gaseous PdOF (name: fluorooxopalladium) was studied in ωB97X-D3(BJ), where its distance between the palladium and oxygen atoms equals 1.747 Å, its distance between the palladium and fluorine atoms equals 1.894 Å and its F-Pd-O bond angle equals 180 deg.

gaseous Pd(O2CH)2 (name: bis(formato)palladium) was studied in ωB97X-D3(BJ), where its r(Pd-O) (center to ligand) equals 2.045 Å, its smallest angle subtended at palladium by two bonded oxygen atoms equals 64 deg and its widest O–Pd–O angle equals 180 deg.